[PET-OMAD-S (machine-learned potential)] orthorhombic Ca2AgSn (#38), -1.6% uniaxial strain along [001]: volume per atom = 26.9 Å³ per atom
[PET-MAD-S 1.6 (machine-learned potential)] rhombohedral Hf2Si4C5 (#166) (remark: doubtful: it includes the strain energy of another functional's geometry): heat of formation = -0.27 eV atom⁻¹
[DFT-PBEsol] ZrPI, two-dimensional (2D) nanosheet: electron band mass = 0.57 m₀
[DFT-PBEsol] wurtzite BN, +3% uniaxial strain along [11-20]: static dielectric constant κ = 7.0 [experiment: unstrained BN (phase not stated): static permittivity 4 (ceramic, 298 to 373 K, at 10 MHz)]
[DFT (LDA)] TiSn3S4Se4 (P3m1), +2% uniaxial strain along [0001] (remark: doubtful: the gap is so narrow that the bands may be crossed or inverted): calculated Eg (direct) = 0.236 eV
[SevenNet-0 (machine-learned potential)] rhombohedral In4PAsSb2 (#160), +1% biaxial strain in the (0001) plane: volume per atom = 32.6 Å³ per atom
[HSE06@PBE] trigonal InGaAlP3 (#156): calculated bandgap energy = 1.75 eV
[SevenNet-0 (machine-learned potential)] rhombohedral AuGaSeTe (#160), +1% biaxial strain in the (0001) plane: volume per atom = 29.0 Å³ per atom
[DFT (LDA)] trigonal Bi2SbS3 (#164): calculated bandgap energy = 0.00 eV
[DFT-PBE] wurtzite InP (P63mc), +4.5% uniaxial strain along [0001]: average transverse strain = -0.826 %
[DFT-PBEsol] orthorhombic Cu2CoPtAl4 (#65), +1% biaxial strain in the (100) plane: first-shell Pt bond distance (max.) = 2.994 Å, out-of-plane strain normal to (100) = -1.409 %
[GLLB-SC] trigonal CsAg3O2 (#164): calculated bandgap energy = 2.85 eV